Simulation summary

crystal  space group  system  method  result
SiHF3  Cmc21  at 6 GPa  optB86b-vdW  calculated energy band gap 8.36 eV
Na2HfBr2I4  C2/m, #12  -  r²SCAN  lowest zone-center optical phonon frequency (negative if imaginary) 14.22 cm-1